Simulation summary

formula & symmetry & system & functional & remark & result \\
\hline
gallium mononitride (GaN) & - & Ca–P complex (CaGa–PN), spin state with total moment 0 μB for defect charge +3 and 1 μB for defect charge +2, metastable form of the defect at charge +3 & DD-r2SCAN & it has rearranged away from the named sites; one charge is never the lowest (negative U); the same atoms are lower as another defect & (3+/2+) level relative to the valence band maximum 0.28 eV; (3+/2+) level's depth below the conduction band minimum 3.41 eV \\
five-coordinate site of ScF$_3$(100) & - & reaction Sc* + en(g) → Sc(en)* (en = ethylenediamine) at a top Sc atom (originally bonded to 5 F), simulation cell with a 1.62 nm² cross-section parallel to the surface & ωB97M-V//r2SCAN+rVV10 & not checked against measurements; includes a rearrangement of the surface & ΔE$_{uptake}$ of the ligand -2.55 eV \\
atomic I adsorbed on Si-terminated CoSi2(111) precovered with 2.7 Me-amd per nm² & - & 1.49 nm² cell, Me-amd: N,N'-dimethylacetamidinate & rev-vdW-DF2 & the layer rearranges into a lower form than its reference; the layer has a lower arrangement that the search missed & net Bader charge of the adsorbate -0.51 e; ΔWF on adsorption 0.43 eV; highest harmonic vibrational frequency of the adsorbate 77 cm⁻¹ \\
(101) surface of α-cristobalite SiO$_2$ with 4.9 Q³ silanols per nm² & - & reaction O-H* + LaCp3 → O-La(C5H5)2* + CpH (first ligand exchange), calculated in a cell of 1.63 square nanometers & RPBE//r2SCAN+rVV10 & not checked against measurements & pre-reaction adsorption energy (negative = energetically favorable) -0.03 eV; reaction energy from separated reactants to separated products 0.24 eV; ΔE from infinitely separated reactants to infinitely separated products for the best of the sites tested -0.11 eV; ΔE$_{rxn}$ from separated reactants to products still adsorbed on the surface 0.11 eV; desorption energy E$_{des}$ of the gaseous product 0.13 eV \\
amorphous Ga-Zn oxide (Ga:Zn = 5:1) & - & O atom (bonded to 2 Ga and 1 Zn at 1.86 to 1.93 Å), defect-free, quenched sample 7 & LAK on r2SCAN geometries & such values missed their lab check; a learned potential made the glass & ¹⁷O quadrupolar coupling constant C_Q 5.08 MHz \\
protolytic elimination of HCl from W(NH$_2$)$_2$Cl$_4$ + NH$_3$ to form W(NH$_2$)$_3$Cl$_3$ in the gas phase & - & - & transition-state theory with Eckart tunneling on CCSD(T)//ωB97X-D3(BJ) & the same calculation in ωB97M-V missed its lab check on rates; its basis overbinds saddles with such heavy atoms, so the barrier is probably too low & log₁₀ of the rate coefficient in cm³ molecule⁻¹ s⁻¹ at 100 °C in the high-pressure limit -18.4; log₁₀ of the rate coefficient in cm³ molecule⁻¹ s⁻¹ at 200 °C in the high-pressure limit -17.4; log₁₀ of the rate coefficient in cm³ molecule⁻¹ s⁻¹ at 300 °C in the high-pressure limit -16.7; log₁₀ of the rate coefficient in cm³ molecule⁻¹ s⁻¹ at 400 °C in the high-pressure limit -16.2 \\
diffusion of the pair of substitutional P and a vacancy on Al sites along the Σ5 (310)[001] symmetric tilt grain boundary in CsCl-type IrAl & - & - & r2SCAN & not checked against measurements; a path might leave an antisite behind & migration energy barrier in the [1$\bar{3}$0] direction 4.26 eV; lowest-direction migration energy relative to bulk -1.09 eV; migration barrier in the easiest direction minus the bulk's, plus the segregation energy -2.81 eV \\
short-circuited W(110)/ZrO$_2$(001)/W(110) capacitor with a polar Pca2_1 film & - & 8 cation planes thick, bcc W strained to fit the film, abrupt single-domain model, polarization counted from cubic fluorite, with 1/2 H added for each outermost cation at its top interface, polarized away from the top interface & PBEsol with a finer k-mesh on r2SCAN+rVV10 geometries & not checked against measurements; includes any change in the interface's reconstruction & interface hydrogenation energy with respect to the stoichiometric interface and H$_2$ at 0 K, with no corrections applied -0.54 eV per H added \\
Si-H bond breaking by aqueous HF$_2$⁻ etchant on silicon (Si(SiH$_3$)$_3$-H cluster model) & - & 4 additional explicit water molecules, 1 M etchant, associative mechanism & r2SCAN-D4/SMD//B3LYP-D4 & this method missed its lab check & maximum Gibbs energy rise from the reactants or any minimum to a later transition state at 25 °C 82.7 kJ/mol; log10 of the reaction rate per bond in 1/s from the Eyring equation at 25 °C with 1 M etchant -1.7 \\
the aqueous equilibrium [MoO(OH)3(H2O)] + C4H6O6 ⇌ [MoO(C4H4O6)(OH)(H2O)2] + H2O & - & ligand, in any protonation state: L-tartrate & ωB97M-V/C-PCM//B3LYP-D4 with no outer waters & not checked against measurements, and ωB97M-V/SMD's mean absolute error on binding constants is 9.3 log units & base-10 logarithm of the equilibrium constant at 25 °C 5.1 \\
amorphous In-Zn oxide (In:Zn = 1:1) & - & Zn atom (neighbours O at 1.97, 1.99, 2.01 and 2.13 Å; nearest metal Zn at 2.85 Å; 2.23 Å from the defect) at interstitial H (charge +1; as a hydroxyl; nearest metals Zn at 2.2 Å, In at 2.6 Å, In at 2.7 Å, In at 2.7 Å and In at 2.9 Å) & r2SCAN & not checked against measurements; a learned potential made the glass; without the cell's charged background, about 0.2 eV higher per unit of positive charge; with the core hole its sign may differ & initial-state Zn 1s core-level shift (CLS) from the mean Zn binding energy in the defect-free film 0.28 eV; initial-state Zn 1s core-level shift (CLS) from the same atom's binding energy in the pristine structure 0.25 eV \\
titanium monosilicide (TiSi) & Pnma & Ru diffusion via vacancies, on the Ti site, paired with a V_Ti, axes b < c < a, rich limits from the pure elements or spontaneous vacancy formation, competing phases ignored & PBEsol on r2SCAN geometries & the same calculation in r2SCAN missed its lab check; diffusion in real samples may be far faster & activation energy for diffusion including vacancy formation in the titanium-rich limit 6.26 eV; activation energy for diffusion including vacancy formation in the silicon-rich limit 4.56 eV \\
decomposition of SiH$_2$Cl$_2$* to SiHCl$_2$* + H* on Co/Si-terminated CoSi(100) preloaded with 1.9 (EtCp)/nm² & - & 1.56 nm² of surface per periodic cell & optB88-vdW//rev-vdW-DF2 & the same calculation in rev-vdW-DF2 missed its lab check on clean surfaces' barriers; it may split as it lands & forward barrier E$_a$,fwd, referenced to the adsorbed reactant 0.26 eV \\
α-Al2O3 & R-3c & Ge on Al's site next to Ge on Al's site, charge +1, spin 1/2, about C3 symmetry, nucleus: Al with 6 O at 1.83 to 2.00 Å, 3.4 Å from the atom with the most spin, mean of 3 alike & PBEsol on HSE06 geometries & this charge is never the stable one & spin-up minus spin-down electron count in the atom's Voronoi cell 0.003 electrons \\
amorphous In-Ga-Zn oxide (In:Ga:Zn = 2:1:3) & - & Zn atom (bonded to 5 O; 3.81 Å from the defect) at an O vacancy holding one H (charge +1; as H on metal; the missing O was bonded to 1 In, 1 Ga and 1 Zn; nearest metals Zn at 1.9 Å, In at 2.2 Å, In at 3.0 Å, Zn at 3.1 Å and Zn at 3.1 Å) & r2SCAN & such values missed their lab check; a learned potential made the glass; includes a lasting rearrangement of the glass & ⁶⁷Zn quadrupolar coupling constant C_Q -11.3 MHz; EFG asymmetry parameter η 0.63 \\
Si vacancy with added 2 H near the interface of SiO2 on the polar faces of 4H-SiC & - & d = 0.7 Å into 4H-SiC, interface 1: SiO$_2$/Si-face 4H-SiC(0001) & HSE06 & one site in one model & M$_{tot}$ (spin) for charge state -2 0.00 Bohr magnetons \\
Si substituting for Al at the metastable form of the coincidence interface of Al-terminated θ-CuAl2(001) with N-terminated WC-type TaN(0001) & - & one solute atom per 1.08 nm², matched at 3:15 surface cells, rotated by 15°, TaN strained by 0.1% and -3.7% & PBEsol & the same calculation in r2SCAN missed its lab check; an idealized interface, with no sites tried inside the TaN; the clean interface may be only metastable; a lower structure may exist; the fracture surfaces are metastable; a lower, rearranged form isn't counted; the conductor would break within itself first & Rice-Wang embrittlement energy per solute atom, signed negative for embrittlers and positive for cohesion enhancers, solute ending up on the CuAl$_2$ fracture surface -0.04 eV \\
H-terminated Si(100)-(2×1) (one H per dimer atom) & - & etch step Br2(g) → Br (on a further Si and a further Si) + Br (on a further Si), with the surface's Si-Si parted (the first reaction of Br2 near the Si-Si back bond of (*Si)2SiBr2; once the site has reacted with 1 HBr), computational cell spanning 1.18 nm² in the surface plane & r2SCAN+rVV10 & not checked against measurements & energy of adsorption before reaction (negative = favourable) -0.39 eV; relative energy of the product (separated reactants = 0) -0.61 eV \\
interstitial H in amorphous In-Sc oxide (In:Sc = 5:1) & - & charge -1, with H bonded to In at 1.86 Å, In at 2.02 Å, In at 2.43 Å, and 2.31 Å from the nearest O & r2SCAN & a learned potential made the glass; this method's wavenumbers just missed their lab check & highest hydrogen mode frequency, harmonic 1451 cm⁻¹; q$_{Bader}$(H) -0.48 e \\
AlAs (F-43m) with Si replacing 1.56% of the Al atoms (3.4×10²⁰ cm⁻³) & - & periodic dopants in charge state q = 0, undoped lattice parameters from r2SCAN, w/o SOC & r2SCAN & not checked against measurements & number of conduction-band electrons per donor 1 \\
surface dissociation step RuH$_2$(PF$_3$)$_4$* + * → RuH(PF$_3$)$_4$* + H* on Al/Ru-terminated RuAl(110) & - & - & harmonic transition-state theory on rev-vdW-DF2 & this method missed its lab check on barriers; a pose with a barely broken bond is lower; an earlier saddle may be higher; further bonds break past the saddle & log10 of the rate constant of the forward reaction in s⁻¹ at 200 °C 13.0; log10 of the rate constant of the forward reaction in s⁻¹ at 300 °C 13.1; log10 of the rate constant of the forward reaction in s⁻¹ at 400 °C 13.1 \\
the reaction SiH3SiH2* → SiH3* + SiH2* on Si-terminated Mo3Si(110) precovered with 14.8 Si per nm² & - & 1.35 nm² cell & rev-vdW-DF2 & this method missed its lab check on clean surfaces' barriers; the layer has a lower arrangement that the search missed & forward barrier E$_a$,fwd, referenced to the adsorbed reactant 0.97 eV; transition-state energy relative to that on the clean surface, both referenced to the gas phase 1.82 eV \\
OH-terminated β-Ga$_2$O$_3$(010) with 5.8 terminal OH/nm² plus 5.8 bridging OH/nm² & - & reaction O-H* + GaMe2(OiPr) → O-GaMe(OiPr)* + CH4 (first ligand exchange), cell cross-section 1.37 nm² parallel to the surface & RPBE//r2SCAN+rVV10 & r2SCAN+rVV10 missed its lab check on barriers; a higher saddle may lie on the way; other bonds change too & activation barrier relative to the adsorbed state 1.76 eV; transition state energy with respect to the isolated reactants 1.81 eV; activation energy of the reverse reaction starting from the adsorbed products 2.64 eV; overall reaction barrier, maximum energy rise from any state to a subsequent state, including product desorption 1.81 eV \\
amorphous mixed oxide of indium, gallium and zinc in the atomic proportions 1:2:1 & - & interstitial H (charge +1) & r2SCAN & not checked against measurements; a learned potential made the glass; without the cell's charged background, about 0.2 eV higher per unit of positive charge; with the core hole its sign may differ; some sites include a lasting rearrangement of the glass & ΔBE(O 1s) (initial state, with defect minus without for the same atoms, mean over non-OH O at r ≤ 4 Å from the defect, 32-site average) 0.11 eV; initial-state O 1s core-electron binding energy shift (ΔCEBE) from the same atoms in the defect-free host, averaged over non-hydroxyl O within 4 Å of the defect, minimum of 32 sites sampled -0.02 eV; highest of 32 per-site averages of the initial-state O 1s XPS binding energy shift for non-hydroxyl oxygen within 4 Å of the defect, with respect to the same atoms in its absence 0.26 eV \\
gallium monoarsenide (GaAs) & F$\bar{4}$3m & decohesion at a (110) layer of interstitial hydrogen atoms, H coverage 4.4 nm⁻², i.e. 1 per surface primitive cell, neutral supercell, cut at a 2.00 Å interplanar spacing, both faces Ga/As-terminated, pre-cleavage state with H in the bulk & r2SCAN & the guests' form in the crystal is probably only metastable & net Bader charge of hydrogen -0.22 e; shortest H-As interatomic distance 1.704 angstrom; out-of-plane expansion at the sheet 0.52 angstrom \\
O vacancy near the interface of monoclinic ZrO$_2$(001) on amorphous SiO$_2$ & - & 2.6 Å into monoclinic ZrO$_2$ from interface 2, site bonded to 4 Zr & HSE06 & one site in one model & M$_{tot}$ (spin) for charge state 0 0.00 Bohr magnetons; minimum zirconium–zirconium separation across the vacancy in the 0 charge state 3.36 angstrom \\
4H-carborundum & P6$_3$mc & S–vacancy complex (SC–VSi), 4H polytype, charge +1, spin 3/2, on the hexagonal site of Si and the quasi-cubic site of C, about Cs symmetry, nucleus: C with 4 Si at 1.88 to 1.90 Å, 2.91 Å from the atom with the most spin, mean of 2 alike & HSE06 & a state with opposed spins is lower; the ground state is unsure & smallest-magnitude principal component of the carbon-13 HFC tensor 4.79 MHz; ¹³C hyperfine tensor eigenvalue with the second-largest absolute value 4.87 MHz; largest-magnitude principal value of the ¹³C hyperfine tensor 9.20 MHz; core-polarization contribution to the ¹³C isotropic hyperfine coupling constant -1.35 MHz \\
amorphous SiO_x network with stoichiometry x = 1.5 (represented by Si$_{44}$O$_{66}$) & - & reaction Si-Si + HCl → Si-Cl + H-Si of one molecule with one Si-Si bond, transition state at a representative Si–Si bond (2.33 Å), attacked Si environment 3 O + 1 Si, leaving Si environment 1 O + 3 Si at 104°, 108° and 114° to the bond & r2SCAN+rVV10 & the glass is a bond-switching model; other bonds change too & QTAIM charge of the attacked Si center 3.06 e; QTAIM charge of the leaving Si atom 0.96 e; net atomic charge of the molecule's Cl from Bader analysis -0.59 e; Bader charge on the transferred H atom -0.68 e \\
gas-phase dissociation NbO(OH)(OiPr)2⁻ → NbO(OiPr)2 + OH⁻ & - & - & ωB97M-V//ωB97X-D3(BJ) & not checked against measurements & reaction energy for dissociation at 0 K 3.45 eV \\
W & Im-3m & ordered alloy with Si on 1 of 16 W sites, neutral W15Si cell of symmetry Pm-3m, in tension along [100], other stresses relaxed & r2SCAN & - & lateral strain in the [010] direction at 1% elongation -0.3 %; lateral strain in the [010] direction at 2.5% elongation -0.7 %; lateral strain in the [010] direction at 5% elongation -1.4 %; lateral strain in the [010] direction at 7.5% elongation -2.2 %; lateral strain in the [010] direction at 10% elongation -3.0 %; lateral strain in the [010] direction at 12.5% elongation -3.9 % \\
In-Ga-O in the amorphous phase (In:Ga at. ratio 2:1) & - & In atom (bonded to 6 O; 3.48 Å from the defect) at interstitial H (charge -1; as a hydroxyl; nearest metals Ga at 2.5 Å, In at 2.6 Å, In at 2.7 Å, Ga at 2.8 Å and In at 3.5 Å) & r2SCAN & such values missed their lab check, which had only other elements; a learned potential made the glass; it may ionize in a larger cell; metals trap two of the electrons, and in HSE06 such forms are almost never as stable as charge +1; the sign means little, as η is near 1 & ¹¹⁵In quadrupolar coupling constant C_Q 159 MHz; EFG asymmetry parameter η 0.99 \\
amorphous In-Ga-Zn oxide (In:Ga:Zn = 5:1:6) & - & Zn atom (bonded to 5 O; 2.78 Å from the defect) at an O vacancy holding one H (charge -1; as H on metal; the missing O was bonded to 1 In and 2 Zn; nearest metals Zn at 1.9 Å, Zn at 2.0 Å, In at 2.4 Å, In at 2.7 Å and Zn at 2.8 Å) & HSE06 on r2SCAN geometries & such values missed their lab check; a learned potential made the glass; metals trap two of the electrons, and in HSE06 such forms are almost never as stable as charge +1 & ⁶⁷Zn quadrupolar coupling constant C_Q -23.7 MHz \\